Computed values

crystal, case, method, remark, "O K-edge XANES peak height (absolute cross section, peak 1 of 2) [Mb]", oxygen K-edge photoabsorption cross section at peak 2 of 2 [Mb]
amorphous InGaZnO4 of low density (5.24 g/cm³), "O atom (of a hydroxyl; neighbours Ga at 1.88 Å (which has 4 O), Zn at 1.93 Å (4 O); H at 1.005 Å; 1.0 Å from the defect) at interstitial H (charge +1; as a hydroxyl; nearest metals Ga at 2.5 Å, Zn at 2.5 Å, Zn at 2.9 Å, In at 3.1 Å and In at 3.4 Å), 1 eV broadening, energy scale calibrated to ZnO's measured peak", r²SCAN with half a core hole, not checked against measurements; a learned potential made the glass, 1.04, 1.56